First-principles data

When Au2Cu2In3Sn (Pmm2) is calculated with PET-OMAD-S (machine-learned potential), the formation energy is -0.09 eV/atom. When hexagonal Co$_{3}$SiGe (P$\bar{6}$m2) (1/1 superlattice) is calculated with PBEsol, the formation energy is -0.25 eV/atom. When hexagonal YFeCuNi$_{3}$ (P$\bar{6}$m2) is calculated with r2SCAN (remark: doubtful: it includes the strain energy of another functional's geometry), the formation energy is -0.21 eV/atom. When a two-dimensional crystal of ordered In$_{0.5}$Ga$_{0.5}$Te is calculated with PBEsol+D4, the formation energy is -0.15 eV/atom. We ran PBEsol on tetragonal CoPtGeSi (P4mm) and found that its formation energy is -0.39 eV/atom. When a two-dimensional crystal of Bi$_{2}$Se$_{2}$Te is calculated with LAK (remark: doubtful: it includes the strain energy of another functional's geometry), the formation energy is -0.18 eV/atom. We ran LDA on TiMoC (P3m1) and found that its formation energy is -0.51 eV/atom. When monoclinic CoPdPtNi$_{2}$ (Pc) (2/2 superlattice) is calculated with PBEsol, the formation energy is 0.03 eV/atom. We ran PBEsol on orthorhombic ordered Cd$_{0.5}$Hg$_{0.5}$Se$_{0.25}$S$_{0.25}$Te$_{0.5}$ (Pmm2) (2/2 superlattice) and found that its formation energy is -0.30 eV/atom. We ran PBEsol on LaScAl2O6 (P4/mmm) (1 + 1 superlattice) and found that its formation energy is -3.21 eV/atom. When trigonal Co$_{6}$AgIr (P$\bar{3}$m1) (2/2 superlattice) is calculated with PET-OMat-S (machine-learned potential), the formation energy is 0.16 eV/atom. We ran MACE-MPA-0 (machine-learned potential) on PtPdSi2 (Pmc21) and found that its formation energy is -0.62 eV/atom. We ran r²SCAN+D3(BJ) on monoclinic HfSSe (C2/m) and found that its formation energy is -1.73 eV/atom. When monoclinic ordered Ta$_{0.5}$Nb$_{0.5}$WGeSi$_{3}$ (Pc) (2/2 superlattice) is calculated with PET-MAD-S 1.6 (machine-learned potential), the formation energy is -0.27 eV/atom. We ran SCAN on BaAs2 (P6/mmm) (remark: doubtful: it includes the strain energy of another functional's geometry) and found that its formation energy is -0.89 eV/atom. We ran PET-OMat-S (machine-learned potential) on NiWNb2Mo4 (P4/nmm) (2 + 2 superlattice) and found that its formation energy is 0.08 eV/atom.